DFT results

Crystal	Space group	Functional	Result
NaK<sub>3</sub>Cs<sub>4</sub>Cl<sub>8</sub>	#166	r²SCAN+rVV10	m<sub>h</sub> (∥ ab) 6.9 mₑ; m<sub>h</sub>* (∥ c) 5.1 mₑ
TcOF<sub>3</sub>	#19	r2SCAN meta-GGA	m<sub>h</sub>* (∥ c) 13 mₑ; hole effective mass along the a axis 15 mₑ; hole effective mass along [010] 18 mₑ
SrZrAs<sub>2</sub>O<sub>8</sub>	#164	r2SCAN meta-GGA	m<sub>h</sub> (∥ ab) 4.2 mₑ; m<sub>h</sub>* (∥ c) 8.7 mₑ
LaAgCdAs2	P3m1	r2SCAN meta-GGA	m<sub>h</sub> (∥ ab) 0.26 mₑ; m<sub>h</sub>* (∥ c) 0.75 mₑ
Li<sub>4</sub>As<sub>2</sub>O<sub>7</sub> (lithium diarsenate)	#2	r2SCAN meta-GGA	effective mass of holes in a direction inclined at 24° to [10−1] 3.4 mₑ; effective mass of holes in a direction inclined at 20° to [110] 8.8 mₑ; effective mass of holes in a direction inclined at 8° to [01−1] 29 mₑ
CrAsS4	C2/m	r²SCAN+rVV10	hole effective mass along [010] 0.88 mₑ; hole effective mass at 17 degrees from the crystallographic c direction 1.5 mₑ; valence-band hole effective mass at an angle of 17° to the reciprocal axis a* 3.1 mₑ
CdMnC<sub>2</sub>O<sub>6</sub>	#148	r²SCAN+U	m<sub>h</sub> (∥ ab) 5.3 mₑ; m<sub>h</sub>* (∥ c) 18 mₑ
Rb<sub>3</sub>CmSb<sub>2</sub>O<sub>6</sub>	#164	r2SCAN meta-GGA	m<sub>h</sub> (∥ ab) 1.8 mₑ; m<sub>h</sub>* (∥ c) 14 mₑ
Ag3ZnF6	P21/c	r2SCAN meta-GGA	hole effective mass along the a axis 20 mₑ; hole effective mass along [010] 35 mₑ
HgBaBr<sub>6</sub>	#10	r²SCAN+rVV10	m<sub>h</sub>* along [10−1] 0.21 mₑ; hole effective mass along [010] 4.7 mₑ; m<sub>h</sub>* along [101] 23 mₑ
C<sub>2</sub>H<sub>18</sub>F<sub>6</sub>N<sub>8</sub>O<sub>2</sub>Si	#2	r²SCAN+rVV10	m<sub>h</sub>* (21° from b) 3.1 mₑ; hole effective mass m<sub>h</sub>* at 19° from [100] 6.4 mₑ
ZrAg<sub>2</sub>F<sub>6</sub>	#136	r2SCAN meta-GGA	m<sub>h</sub> (∥ ab) 15 mₑ; m<sub>h</sub>* (∥ c) 5.8 mₑ